Computed values

Formula  Space group  Case  Theory  Remark  Result
double perovskite BiInCs2Cl6  -  -  HSE06 hybrid DFT  without LO-TO splitting  maximum zone-center phonon frequency (no LO-TO splitting) 251 1/cm
tetragonal AlCaLa2  #99  -  HSE06 hybrid DFT  -  elastic stiffness constant C33 47.19 GPa; elastic stiffness constant C44 25.61 GPa; isotropic Poisson ratio (VRH) 0.213; longitudinal wave speed cL in a polycrystal 3.677 km s⁻¹; polycrystalline transverse sound velocity 2.219 km s⁻¹; ΘD (elastic) 226.3 K
hexagonal ordered Mg0.75Zn0.25O  #187  +0.75% biaxial strain parallel to (0001)  LAK  -  average volume per atom 11.3 Å3/atom
monoclinic ordered Cd0.25Zn0.75S0.75Te0.25  #8  -1.5% strain applied along the [100] axis  DFT (PBEsol)  -  lowest q = 0 optical phonon frequency ν_opt (minus sign if imaginary) 24.35 1/cm